Calculated properties

Q: What does r2SCANh give for ordered Ba0.8Sr0.2O [R-3m]?
A: The clamped-ion dielectric permittivity ε(∞) is 3.66, the lowest optical phonon frequency ω_opt(Γ) is 44 cm^-1 and the maximum phonon frequency ω_max at Γ (with NAC) is 426 cm^-1.